First-principles data

| Crystal | Space group | System | Theory | E_m(V_Li) for 3D percolation (MLIP) [eV] |
|---|---|---|---|---|
| Li2NH | Pnma | ion: Li, by: vacancy, directions: 3 | a learned potential (on structures that it relaxed and DFT didn't) | 0.33 |